{"compound": "monoclinic CuCo2(001) slab", "space_group": "P2/m", "system": "thickness t = 18.2 Å", "method": "DFT-r2SCAN", "magnetic moment per atom [Bohr magnetons per atom]": 1.23}
{"compound": "RhCo", "space_group": "P-6m2", "system": "(11-20) surface, 4.0 Å film", "method": "DFT-PBE", "magnetic moment per atom [Bohr magnetons per atom]": 1.47}
{"compound": "WCo", "space_group": "P-6m2", "system": "(11-20) surface, 8.1 Å film", "method": "DFT-PBE", "magnetic moment per atom [Bohr magnetons per atom]": 0.37}
{"compound": "Bi2Fe2CuAu", "system": "slab model of the (001) surface, ~8 Å thick", "method": "DFT-PBE", "magnetic moment per atom [Bohr magnetons per atom]": 0.91}
{"compound": "beta-cobalt(110) slab", "system": "thickness t = 6.1 Å", "method": "DFT-PBE", "magnetic moment per atom [Bohr magnetons per atom]": 1.72}
{"compound": "FeAl", "system": "(110) film, about 8 Å thick, with Ti for the outermost Al", "method": "DFT-r2SCAN", "remark": "doubtful", "magnetic moment per atom [Bohr magnetons per atom]": 0.57}
{"compound": "hexagonal PtNi(11-20) slab", "space_group": "P-6m2", "system": "thickness t = 9.4 Å", "method": "AM05", "magnetic moment per atom [Bohr magnetons per atom]": 0.53}
{"compound": "bcc Fe", "space_group": "Im-3m", "system": "(001) surface, 5.6 Å film", "method": "WC", "magnetic moment per atom [Bohr magnetons per atom]": 2.63}